Computed values

Compound	Case	Functional	Remark	log10 of the forward rate constant from the adsorbed state (s⁻¹) at 250 °C
a-HfO2 (6.7 OH/nm²)	reaction O-[C3H9Si]* + HfI4 → O-HfI3* + [C3H9Si]I at a full inhibitor layer of (dimethylamino)trimethylsilane (bound by SiMe3(NMe2) + H* → SiC3H9* + C2H7N; 2.5 per nm²), less one molecule per cell,, at a gas pressure of 10 Pa, in a 1.19 nm² simulation cell	transition-state theory on rev-vdW-DF2//r²SCAN+rVV10	not checked against measurements; one patch of a glass that a learned potential made; with estimated vibrations	0.7